Calculated properties

We ran r²SCAN+rVV10 on Ni_5 cluster on low-cristobalite SiO2(101) with 4.9 single silanol groups per square nanometre (lowest form found, unreacted with the surface) (remark: this method missed its lab check; may include a change of the surface itself; rests on an intact structure that is metastable against reacting with the surface) and found that its energy to detach one atom as an isolated adatom is 2.20 eV. We ran r²SCAN+rVV10 on an adsorbed molybdenum cluster of 6 atoms on single-layer MoS2 (lowest form found, unreacted with the surface) (remark: this method missed its lab check; rests on an intact structure that is metastable against reacting with the surface) and found that its energy to detach one atom as an isolated adatom is 3.50 eV and its energy to split into adsorbed clusters of 4 and 2 atoms is 4.62 eV. When a 3-atom Ag cluster on bare ZrN(100) (lowest form found, unreacted with the surface) is calculated with RPBE (remark: the same calculation in r2SCAN+rVV10 missed its lab check; the program warned about an electronic state), the energy to detach one atom as an isolated adatom is 0.06 eV. When Al_5/hydroxylated α-Al2O3(0001) with 15.3 μ-OH per nm² (lowest form found, unreacted with the surface) is calculated with DFT-PBEsol (remark: the same calculation in r2SCAN+rVV10 missed its lab check; may include a change of the surface itself; rests on an intact structure that is metastable against reacting with the surface), the energy to detach one atom as an isolated adatom is 2.05 eV. When a 5-atom Rh cluster on θ-TaN(0001) with a full layer of NH in the sites of the next N (lowest form found, unreacted with the surface) is calculated with r²SCAN+rVV10 (remark: this method missed its lab check; rests on an intact structure that is metastable against reacting with the surface; the program warned about an electronic state; the slab's magnetism may be an artefact; an idealized termination), the energy to detach one atom as an isolated adatom is 2.38 eV and the energy to split into adsorbed clusters of 3 and 2 atoms is 3.81 eV. We ran DFT-PBEsol on Pt_3 adsorbed on the (2×2) O(hcp)/Ru(0001) surface at 0.25 ML O coverage (lowest form found, unreacted with the surface) (remark: the same calculation in r2SCAN+rVV10 missed its lab check; rests on an intact structure that is metastable against reacting with the surface) and found that its energy to detach one atom as an isolated adatom is 0.74 eV. We ran DFT-PBEsol on Au_6 supported on CH3-passivated Si(111), every top-layer Si atom capped by a single CH3 (lowest form found, unreacted with the surface) (remark: the same calculation in r2SCAN+rVV10 missed its lab check; may include a change of the surface itself; a larger cell may hold a lower, longer shape) and found that its energy to detach one atom as an isolated adatom is 3.06 eV. When a 3-atom Cu cluster on bare Si0.5Ge0.5(100), with buckled dimers (p(2×2)) (lowest form found, unreacted with the surface) is calculated with rev-vdW-DF2 (remark: the same calculation in r2SCAN+rVV10 missed its lab check; an atom lies within the surface), the energy to detach one atom as an isolated adatom is 0.55 eV.